Calculated properties

At the GGA-PBE level, Sc4Mn3Fe5 (P63/mmc) shows a largest on-site spin moment of 1.690 μ_B. At the MACE-MPA-0 (machine-learned potential) level, L10 PdZn (P4/mmm) (+2% uniaxial strain along [100]) (remark: without LO-TO splitting) shows a highest optical phonon frequency at Γ of 173 1/cm. At the PBE+U level, FeYGeO5 (P1) shows a formation energy from the elements of -2.49 eV per atom. At the SCAN level, Nb4Se3 (R-3m) (remark: doubtful: it includes the strain energy of another functional's geometry) shows a formation energy from the elements of -0.26 eV per atom. At the PET-OMat-S (machine-learned potential) level, TaWNb2O8 (Pmmm) (remark: doubtful: it relaxed to a cell whose proportions differ from the given one's by over 8%) shows a cell volume per atom of 12.4 Å³ per atom. According to revPBE+D3, SnZnO2 (P4mm) has a formation energy from the elements of -1.08 eV per atom. At the GFN1-xTB (tight binding) level, TiMoSe4 (P-6m2) (+1.5% uniaxial strain along [0001]) (remark: doubtful: it relaxed to a cell whose proportions differ from the given one's by over 8%) shows a cell volume per atom of 20.1 Å³ per atom. At the PET-OMat-S+D3(BJ) (machine-learned potential) level, ordered MgSn0.5Si0.5N2 (I-42m) shows a cell volume per atom of 12.1 Å³ per atom.